Calculated properties

## initially clean monoclinic ZrO2(-111) with 1.5 HCl per nm² adsorbed, cell area 1.33 nm²
HSE06//r²SCAN+rVV10 results
HOMO level of the slab's upper half relative to vacuum: -7.79 eV
LUMO level of the upper half of the slab relative to vacuum: -2.53 eV

## SrO-terminated (001) surface of tetragonal SrTiO3, bare before adsorbing 2.5 HCl per nm², cell area 1.21 nm²
HSE06//r²SCAN+rVV10 results
HOMO level of the slab's upper half relative to vacuum: -7.62 eV
LUMO level of the upper half of the slab relative to vacuum: -3.90 eV

## Si(111) surface, reconstructed (2×2) with adatoms and rest atoms and initially bare, after adsorbing 3.9 HBr per square nanometre, cell area 1.53 nm²
HSE06//r²SCAN+rVV10 results
remark: a rebuilt layer, which a real surface needn't reach; r2SCAN+rVV10 missed its lab check on level shifts
HOMO level of the slab's upper half relative to vacuum: -5.74 eV
LUMO level of the upper half of the slab relative to vacuum: -4.08 eV

## hydroxylated bixbyite Y2O3(111) with a bridging OH coverage of 3.1 per nm², in which 2.1 OH per nm² have been replaced by Br, cell area 1.94 nm²
HSE06//r²SCAN+rVV10 results
HOMO level of the slab's upper half relative to vacuum: -7.22 eV
LUMO level of the upper half of the slab relative to vacuum: -1.80 eV

## bare buckled-dimer Ge(100), p(2×2) cell, following sulfur adsorption to 3.1 × 10¹⁴ cm⁻², cell area 1.28 nm²
r²SCAN+rVV10 results
remark: a rebuilt layer, which a real surface needn't reach; this method missed its lab check on level shifts
HOMO level of the slab's upper half relative to vacuum: -5.82 eV
LUMO level of the upper half of the slab relative to vacuum: -5.47 eV

## α-quartz SiO2(10-10) with 7.6 vicinal silanols per nm², after replacing 2.3 OH per nm² by F, cell area 1.31 nm²
r²SCAN+rVV10 results
HOMO level of the slab's upper half relative to vacuum: -8.35 eV
LUMO level of the upper half of the slab relative to vacuum: -1.45 eV

## 4H-SiC(000-1) surface with every top C atom bearing one H, once 3.1 HF/nm² have been adsorbed, cell area 0.98 nm²
HSE06//r²SCAN+rVV10 results
remark: a rebuilt layer, which a real surface needn't reach; on the hexagonally stacked one of this polytype's two terraces; r2SCAN+rVV10 missed its lab check on level shifts
HOMO level of the slab's upper half relative to vacuum: -5.35 eV
LUMO level of the upper half of the slab relative to vacuum: -1.85 eV

## hydroxylated α-Al2O3(1-102), with 4.1 terminal OH and 4.1 bridging OH per nm², after adsorbing 0.8 HF per nm², 1.22 nm² cell
HSE06//r²SCAN+rVV10 results
remark: the starting surface has a lower form
HOMO level of the slab's upper half relative to vacuum: -7.38 eV
LUMO level of the upper half of the slab relative to vacuum: -1.10 eV

## hydroxyl-covered MgO(111) with a starting bridging OH coverage of 13.1 nm⁻², after HCl adsorption to 2.2 nm⁻², cell area 0.92 nm²
HSE06//r²SCAN+rVV10 results
HOMO level of the slab's upper half relative to vacuum: -7.20 eV
LUMO level of the upper half of the slab relative to vacuum: -1.75 eV

## initially clean rutile SnO2(110) with 2.3 adsorbed HBr molecules per nm², cell area 1.29 nm²
r²SCAN+rVV10 results
remark: sensitive to the slab's thickness
HOMO level of the slab's upper half relative to vacuum: -7.84 eV
LUMO level of the upper half of the slab relative to vacuum: -5.63 eV

## (0001)-oriented GaN with NH2 (θ = 0.75) and NH3 (θ = 0.25) preadsorbed on separate top Ga atoms, plus HCl adsorbed at an areal density of 5.7 × 10¹⁴ cm⁻², cell area 1.05 nm²
HSE06//r²SCAN+rVV10 results
remark: a rebuilt layer, which a real surface needn't reach; the polar slab has an unscreened field
HOMO level of the slab's upper half relative to vacuum: -6.76 eV
LUMO level of the upper half of the slab relative to vacuum: -2.79 eV

## GaAs(110) slab with 4.4 HBr per nm² adsorbed on its originally bare surface, cell area 1.35 nm²
HSE06//r²SCAN+rVV10 results
remark: r2SCAN+rVV10 missed its lab check on level shifts
HOMO level of the slab's upper half relative to vacuum: -6.35 eV
LUMO level of the upper half of the slab relative to vacuum: -4.35 eV